DFT results

HSE06+D3 gives orthorhombic SO2Cl2 (space group Fdd2) (6 GPa) (remark: without LO-TO splitting) a highest Γ-point phonon frequency of 1431 cm-1. Stillinger-Weber (force field) gives rhombohedral Cd6HgS6Se (space group R3m) (remark: without LO-TO splitting) a highest Γ-point phonon frequency of 379 cm-1. r2SCAN meta-GGA predicts that trigonal Li2Ta2SeS3 (space group P3m1) (remark: without LO-TO splitting) has a highest Γ-point phonon frequency of 452 cm-1. DFT (PBEsol) predicts that rhombohedral NaScAg2Cl6 (space group R3) (under biaxial strain of -0.75% in the (0001) plane) (remark: without LO-TO splitting) has a highest Γ-point phonon frequency of 285 cm-1. HSE06 hybrid DFT gives tetragonal NbZn2Ag (space group P4/mmm) (remark: without LO-TO splitting) a highest Γ-point phonon frequency of 203 cm-1. r2SCAN meta-GGA predicts that TiAl3-type VPd3 (applied [100]–[001] shear of +1.5%) (remark: without LO-TO splitting) has a highest Γ-point phonon frequency of 214 cm-1. HSE06 hybrid DFT predicts that CMo2 (space group P-3m1) (+1.5% biaxial strain in the (10-10) plane) (remark: without LO-TO splitting) has a highest Γ-point phonon frequency of 634 cm-1. DFT (PBEsol) gives orthorhombic PbCd2S3 (space group Imm2) (+4.5% axial strain in the [001] direction) (remark: without LO-TO splitting) a highest Γ-point phonon frequency of 284 cm-1. r2SCAN meta-GGA predicts that rhombohedral Cd4Zn3S5Te2 (space group R3m) (under biaxial strain of +0.5% in the (0001) plane) (remark: without LO-TO splitting) has a highest Γ-point phonon frequency of 326 cm-1. N12 gives cubic InTe (space group Fm-3m) (-3% axial strain in the [111] direction) (remark: without LO-TO splitting) a highest Γ-point phonon frequency of 78 cm-1. SOGGA predicts that AlB2-type ZrB2 (applied [11-20]–[1-100] shear of +6.75%) (remark: without LO-TO splitting) has a highest Γ-point phonon frequency of 881 cm-1. HSE06 hybrid DFT predicts that cubic MgHfPtZn (space group F-43m) (under biaxial strain of +1.5% in the (001) plane) (remark: without LO-TO splitting) has a highest Γ-point phonon frequency of 276 cm-1.